Simulation summary

1. silver(II) disulfate (AgS2O7) (P-1, No. 2), absolute temperature 300 K: r²SCAN median relaxation time of heat-carrying phonons along the lowest-κ direction 3.2 ps
2. ML BiOCl on a WSi2 (110) electrode: r2SCAN+rVV10 with HSE06 band edges (remark: the sheet didn't stay whole; this method failed a lab check: a barrier's change between two contacts, against spectra) n-SBH -0.559 eV
3. P-6m2 WN(0001) on P-3m1 BaMg2Bi2(0001): r2SCAN+rVV10 with HSE06 band edges (remark: this method failed a lab check: a barrier's change between two metals on one substrate) p-SBH 0.35 eV
4. Nb3Ga2 on InGaAs2(001): r2SCAN with HSE06 band edges (remark: this method failed its lab check) n-SBH -0.01 eV, p-SBH 0.53 eV